Simulation summary

- ligand-exchange pathway from RhCl(CO)2 + SiF4 to RhF(CO)2 + SiClF3 in the gas phase: ωB97M-V//ωB97X-D3(BJ) (remark: not checked against measurements) reaction enthalpy at 298 K 117.5 kJ/mol, Gibbs energy of reaction at 100 °C and 1 bar 112.1 kJ/mol, Gibbs energy of reaction at 200 °C and 1 bar 110.3 kJ/mol, Gibbs energy of reaction at 300 °C and 1 bar 108.5 kJ/mol, Gibbs energy of reaction at 400 °C and 1 bar 106.6 kJ/mol
- Co on Ta(110)-supported pseudomorphic bilayer Ti (one adatom): transition-state theory on RPBE with PBEsol's prefactor (remark: not checked against measurements; functionals disagree on its spin; the added element's arrangement is assumed; the prefactor is assumed, and may be tenfold off) rate per path of exchange with a surface atom (25 °C) 0.15 s⁻¹, rate per path of exchange with a surface atom (100 °C) 66 s⁻¹, rate per path of exchange with a surface atom (250 °C) 70000 s⁻¹, rate per path of exchange with a surface atom (400 °C) 3.3e+06 s⁻¹
- the reaction MoCp(CO)2(NO)* → Mo(CO)2(NO)* + (Cp)* on Mo(110) precovered with 9.1 CO per nm², 1.75 nm² cell: harmonic transition-state theory on RPBE//rev-vdW-DF2 (remark: a lower path may have been missed; any barrier to entering the layer is left out; only an estimate, as no saddle converged; may be too fast, as any rise to the separated fragments isn't counted) log10 of the reaction probability per collision from the gas (300 °C, if the layer doesn't block it) -25.4
- baddeleyite-type hafnia, Ca_Hf-Nb_Hf associate, charge 0, spin 1/2, about C1 symmetry, nucleus: Ca with 7 O at 2.21 to 2.40 Å, part of the defect, 2.27 Å from the atom with the most spin: PBEsol on HSE06 geometries (remark: this charge is never the stable one; the isotropic part lacks core polarization) isotropic ⁴³Ca hyperfine coupling a 0.80 MHz, axial ⁴³Ca hyperfine coupling b (A∥ = a + 2b) -0.41 MHz
- clean (110) facet of RuO2, ordered monolayer of the carboxylic acid C13H26O2 (R-COOH → RCOO* + H*, R = dodecyl, H* on a surface anion), packing density 2.55 molecules/nm², 1 per supercell: r2SCAN+rVV10 on rev-vdW-DF2 geometries (remark: this kind of calculation missed its lab check; r2SCAN+rVV10's magnetism here may be an artefact; such changes were mostly too negative; without spin, though the layer may be magnetic) change in work function on coating -0.88 eV
- amorphous indium gallium zinc oxide with an atomic ratio of In:Ga:Zn = 2:1:2, Ga atom (bonded to 4 O; 2.80 Å from the defect) at an O vacancy (charge +2; the missing O was bonded to 1 In, 1 Ga and 1 Zn; nearest metals Zn at 2.7 Å, Zn at 2.7 Å, Ga at 2.8 Å, In at 3.1 Å and Ga at 3.6 Å): DFT (r2SCAN) (remark: not checked against measurements; a learned potential made the glass; includes a lasting rearrangement of the glass; without the cell's charged background, about 0.2 eV higher per unit of positive charge; with the core hole its sign may differ) initial-state Ga 1s binding-energy shift (relative to its element's mean in the defect-free film) 0.27 eV, initial-state Ga 1s binding-energy shift (relative to the same atom without the defect) 0.16 eV
- gas-phase reaction [Mg(OMe)2]2 → 2 Mg(OMe)2: a collision-limit estimate on CCSD(T)//PBE0-D3(BJ) (remark: not checked against measurements) log10 of an upper bound on the high-pressure rate constant in s⁻¹ (200 °C) -13.9, log10 of an upper bound on the high-pressure rate constant in s⁻¹ (300 °C) -8.5, log10 of an upper bound on the high-pressure rate constant in s⁻¹ (400 °C) -4.7
- β-ZrF4(100) with one ZrF4 adunit, reaction Zr* + 4 F* + CF3COOH(g) → ZrF3(CF3COO)(g) + HF(g) at the added Zr atom (originally bonded to 6 F), 1.54 nm² surface cell: rev-vdW-DF2//r2SCAN+rVV10 (remark: r2SCAN+rVV10 missed its lab check on which materials etch) overall reaction energy per atom removed 1.66 eV